First-principles data

DFT (PBE) gives ordered Ga0.25Sc0.75N [Pm] a crystallographic density Dx of 4.152 g/cm^3, an average distance from each atom to its closest neighbor of 2.077 Å, a unit cell dimension a of 4.536 Å, a b-axis lattice constant of 3.617 Å, a cell parameter along the c axis of 6.354 Å and an angle β between the conventional lattice vectors a and c of 90.02 °. DFT (PBEsol) predicts that Y3In2Ga3N8 [Cm] has a crystallographic density Dx of 6.957 g/cm^3, an average distance from each atom to its closest neighbor of 2.191 Å, a unit cell dimension a of 21.21 Å, a b-axis lattice constant of 3.248 Å, a cell parameter along the c axis of 5.703 Å and an angle β between the conventional lattice vectors a and c of 96.46 °.